First-principles data

| Formula | Symmetry | Method | Hole effective mass along b [mₑ] | Hole effective mass along a direction 16° from [101] [mₑ] | Hole effective mass along a direction 13° from [101̄] [mₑ] |
|---|---|---|---|---|---|
| CaCeAg₂Br₈ | No. 10 | r2SCAN+rVV10 | 0.82 | 7.9 | 43 |